Formula; Case; Functional; Remark; Result
Ni segregant at the Σ11 (113)[1-10] STGB in fcc Cu; substitutional at a Cu site 1.2 Å from the GB plane, one solute per 0.85 nm²; r2SCAN; this method missed its lab check; E_seg relative to a substitutional site in bulk Cu (negative if bound) 0.08 eV
Si segregant at the O-terminated Cu(111)/SiO2(0001) coincidence interface (SiO2 as α-quartz); most open Cu site substituted (one solute per 0.66 nm²), 4:1 commensurate cells, misorientation 0°, SiO2 strains 2.8% and 2.8%; r2SCAN; "not checked against measurements; an idealized interface, with no sites tried inside the SiO2"; E_seg relative to a substitutional site in bulk Cu (negative if bound) -1.64 eV
S at the Cu(111)/C-terminated 3C-SiC(-1-1-1) coincidence interface; interfacial solute density of one atom per 0.72 nm², 13:9 surface cells in coincidence at 13.9°, SiC side strained by -1.4% and -1.4%; r2SCAN; "not checked against measurements; an idealized interface, with no sites tried inside the SiC"; minimum segregation energy over all sites, relative to a substitutional site in bulk Cu (negative if bound) -1.04 eV
interfacial Co in the Cu(111)/N-TaN(0001) coincidence interface (N-terminated TaN, WC structure type); interfacial solute density of one atom per 0.66 nm², 4:3 surface cells in coincidence at 30°, TaN side strained by -0.6% and -0.6%; RPBE; "not checked against measurements; an idealized interface, with no sites tried inside the TaN"; minimum segregation energy over all sites, relative to a substitutional site in bulk Cu (negative if bound) -0.41 eV
interfacial Zn in the Cu(111)/bcc-Ta(110) coincidence-lattice supercell; replacing one Cu atom 3.1 Å from the interface, one solute per 0.78 nm², 14:10 commensurate surface cells, twist angle 10.2°, in-plane strains of 3.1% and -2.7% in Ta; r2SCAN; "not checked against measurements; an idealized interface, with no sites tried inside the Ta"; E_seg relative to a substitutional site in bulk Cu (negative if bound) -0.07 eV